Computed values

When a sodium adatom on copper (110) is calculated with PBEsol (remark: the same calculation in r2SCAN+rVV10 missed its lab check on metal adatoms), the adsorption energy relative to the free atom (negative = bound) is -2.078 eV.
When a niobium adatom on aluminum (111) is calculated with r2SCAN+rVV10 (remark: this method missed its lab check on metal adatoms; functionals disagree on its spin), the adsorption energy relative to the free atom (negative = bound) is -3.654 eV.
When one Na atom adsorbed on θ-TaN(0001) with NH occupying every site of the next N layer is calculated with RPBE (remark: the same calculation in r2SCAN+rVV10 missed its lab check on metal adatoms; an idealized termination), the adsorption energy relative to the free atom (negative = bound) is -0.959 eV.
We ran PBEsol on a single Ge adatom on 4H-SiC(0001) with one H bonded to each top Si atom (remark: not checked against measurements; the adatom is metastable, as it's lower once it enters or rearranges the surface; it has partly or wholly broken a bond of the surface) and found that its adsorption energy relative to the free atom (negative = bound) is -1.816 eV.
When Ru adatom on Mo(2 ML)/Ru(0001), pseudomorphic is calculated with PBEsol (remark: the same calculation in r2SCAN+rVV10 missed its lab check on metal adatoms; the adatom is partly embedded, or the surface buckles under it; the added element's arrangement is assumed), the adsorption energy relative to the free atom (negative = bound) is -6.857 eV.
We ran RPBE on a single Co atom adsorbed on a pseudomorphic Ag bilayer on Mo(110) (remark: the same calculation in r2SCAN+rVV10 missed its lab check on metal adatoms; a lower site may have been missed; the added element's arrangement is assumed) and found that its adsorption energy relative to the free atom (negative = bound) is -2.198 eV.
When the Rh adatom on single-layer 1T-HfS₂ is calculated with PBEsol (remark: the same calculation in r2SCAN+rVV10 missed its lab check on metal adatoms), the adsorption energy relative to the free atom (negative = bound) is -5.454 eV.
We ran RPBE on a single Na adatom on Ir(100) (remark: the same calculation in r2SCAN+rVV10 missed its lab check on metal adatoms) and found that its adsorption energy relative to the free atom (negative = bound) is -2.645 eV.
We ran r2SCAN+rVV10 on a single Au adatom on Rh(111) under 1.5% of biaxial tension (remark: this method missed its lab check on metal adatoms; the slab's magnetism may be an artefact) and found that its adsorption energy relative to the free atom (negative = bound) is -3.495 eV.
When a single N adatom on Zn(0001) is calculated with r2SCAN+rVV10 (remark: not checked against measurements), the adsorption energy relative to the free atom (negative = bound) is -3.717 eV.
We ran r2SCAN+rVV10 on a single Zn adatom on clean Ge(100)-p(2×2) with buckled dimers (remark: this method missed its lab check on metal adatoms) and found that its adsorption energy relative to the free atom (negative = bound) is -1.251 eV.
We ran HSE06+D3(BJ)//r2SCAN+rVV10 on a single N adatom on monolayer 1T-PtS2 (remark: not checked against measurements; the adatom is metastable, as it's lower once it enters or rearranges the surface) and found that its adsorption energy relative to the free atom (negative = bound) is -2.073 eV.